Simulation summary

* Ti$_2$MoRu (space group P4/mmm, #123): r2SCAN meta-GGA ΔH$_f$ -0.45 eV per atom
* chalcopyrite silver gallium telluride: PET-OMAD-S (machine-learned potential) ΔH$_f$ -0.21 eV per atom; vs experiment: formation enthalpy -140.2 kJ/mol
* YScAl2N4 (space group P4mm): SCAN (remark: doubtful: it includes the strain energy of another functional's geometry) ΔH$_f$ -1.54 eV per atom
* Zr$_3$Sc (space group Pm$\bar{3}$m, #221): PET-OMAD-S (machine-learned potential) ΔH$_f$ 0.00 eV per atom
* wurtzite Si$_{0.5}$Ge$_{0.5}$: DFT-LDA ΔH$_f$ 0.03 eV per atom
* BaPb$_2$As$_2$ (space group P$\bar{3}$m1, #164): PET-MAD-S 1.6 (machine-learned potential) ΔH$_f$ -0.56 eV per atom
* TiTaNbC$_3$ (space group I4mm, #107): RPBE (remark: doubtful: it includes the strain energy of another functional's geometry) ΔH$_f$ -0.73 eV per atom
* Cu$_2$ZnO$_3$ (space group P$\bar{3}$m1, #164): DFT (PBEsol) ΔH$_f$ -0.76 eV per atom
* Sc$_3$PbSe$_4$ (space group Pm$\bar{3}$m, #221): PET-OMAD-S (machine-learned potential) ΔH$_f$ -1.24 eV per atom
* VMn (space group Pm$\bar{3}$m, #221): DFT (PBEsol) ΔH$_f$ -0.33 eV per atom
* TaHfCN (space group P4/mmm, #123): PET-OMat-S (machine-learned potential) ΔH$_f$ -1.18 eV per atom
* ScGaPAs (space group R3m, #160): DFT (PBEsol) ΔH$_f$ -0.55 eV per atom
* TaNb$_2$CN$_2$ (space group P3m1, #156): DFT (PBE) (remark: doubtful: it includes the strain energy of another functional's geometry) ΔH$_f$ -0.88 eV per atom
* BeZnS$_2$ (space group P3m1, #156): DFT-LDA ΔH$_f$ -1.01 eV per atom
* SbAl$_3$As$_4$ (space group P$\bar{4}$3m, #215): r2SCAN meta-GGA (remark: doubtful: it includes the strain energy of another functional's geometry) ΔH$_f$ -0.28 eV per atom
* RhIrAgCu (space group P3m1, #156): DFT (PBEsol) ΔH$_f$ 0.16 eV per atom
* ZrWN (space group P4/nmm, #129): PET-MAD-S 1.6 (machine-learned potential) ΔH$_f$ -0.27 eV per atom
* IrCuAl2 (space group P4/mmm): DFT (PBEsol) ΔH$_f$ -0.57 eV per atom
* KMgBi (space group P4/nmm): WC (remark: doubtful: it includes the strain energy of another functional's geometry) ΔH$_f$ -0.52 eV per atom
* ZrWAlC (space group P$\bar{6}$m2, #187): r2SCAN meta-GGA ΔH$_f$ -0.40 eV per atom
* ordered Zr$_{0.5}$Ti$_{0.5}$Ge (space group R$\bar{3}$m, #166): DFT (PBE) ΔH$_f$ -0.60 eV per atom
* NbMoRuC (space group P$\bar{6}$m2, #187): r2SCAN meta-GGA ΔH$_f$ -0.20 eV per atom
* WIrGe$_2$ (space group Fm$\bar{3}$m, #225): r2SCAN meta-GGA ΔH$_f$ 0.25 eV per atom
* rutile iridium oxide: vdW-DF-C09 ΔH$_f$ -1.04 eV per atom; vs experiment: formation enthalpy -57.7 kcal/mol (TiO2 type, 298 K)